Computed values

Within r²SCAN, the (110) surface of rock-salt LaTe (space group Fm-3m) (6.8 Å film) is found to have a surface energy σ of 0.74 J/m^2. Si9C8As (space group R3m) (far pair) was studied in r²SCAN (remark: doubtful), where its pair interaction energy E<sub>int</sub> (negative values indicate attraction) equals -1.143 eV. Within PBE, the (11-20) surface of AlZr (space group P-6m2) (6.1 Å film) is found to have a mean nearest-neighbour distance of 2.842 angstrom, a slab thickness d between the centres of the outermost atoms of 4.589 angstrom and a smallest interatomic separation of 2.754 angstrom. Within MACE-MPA-0 (machine-learned potential), Ag1 Mo1 (space group P2<sub>1</sub>/m) is found to have a lowest ω<sub>opt</sub>(Γ) (< 0 if imaginary) of 84.62 cm-1. Within MACE-MPA-0 (machine-learned potential), a neutral hafnium vacancy in C2 Hf1 Nb1 (space group P4/mmm) (32-atom supercell, elemental reference states) is found to have an energy of formation of 7.07 eV. An iodine-for-tellurium substitution (site 2 of 4) in a sheet of Bi1 Sb1 Se1 Te2 (sublattice concentration 1/8) was studied in PET-OMat-S (machine-learned potential), where its substitution energy equals 0.09 eV. A nanosheet of Hf1 S1 Te1 (space group P3m1) (2 layers thick) was studied in PBE+D3(BJ), where its energy of cleavage equals 0.45 J/m^2. A fluorine-for-oxygen substitution (3-fold site) in C1 Ge1 O2 Pt2 (space group Pc) (sublattice concentration 1/8) was studied in PBEsol, where its unit cell dimension a equals 5.484 angstrom, its b equals 5.389 angstrom, its c lattice constant equals 5.437 angstrom, its mean dopant–nearest-neighbour distance equals 1.891 angstrom and its relative change in volume per atom equals 6.266 %. Within PBE, InAl4P3As2 (space group R3m) is found to have a m<sub>e</sub>* of 0.35 m_0. A sheet of Bi5SbTe9 (space group Cm) (1 layer) was studied in PET-MAD-S 1.6+D3(BJ) (machine-learned potential), where its energy of cleavage equals 0.33 J/m^2. Within PBE, a neutral silicon-on-germanium antisite (6-fold site) in Ge2 Ir1 Ni3 Si2 (space group I4mm) (32-site supercell) is found to have an electronic density of states near the Fermi level (within about 0.4 eV) of 0.244 states/eV per atom. Within HSE06@PBE, the (11-20) surface of Cs1 F6 Sb1 (space group R-3) (film thickness 3.8 Å) is found to have a calculated minimum direct band gap of 8.136 eV.